Calculations on PdCo4Pt5 in P4/m with EAM (force field) (remark: without LO-TO splitting) yield a highest Γ-point phonon frequency of 230 cm⁻¹.
Calculations on Au2Cs2I3Cl3 in Fmm2 (under uniaxial strain of -3.6% in the [001] direction) with GGA-PBE yield a lattice parameter a of 11.66 Å, a b of 12.28 Å, a c of 10.93 Å, a theoretical density of 4.870 g/cm^3, a mean nearest-neighbour distance of 2.804 Å and a shortest Au–neighbor distance in the first coordination shell of 2.336 Å.
With PET-OMat-S (machine-learned potential), we obtain for L12-ordered AgCu3 (biaxially strained by +2% in the (001) plane) (remark: without LO-TO splitting) a highest Γ-point phonon frequency of 216 cm⁻¹.
With GGA-PBE, we obtain for Bi3Sb5 in R3m a V/N of 33.8 Å^3/atom.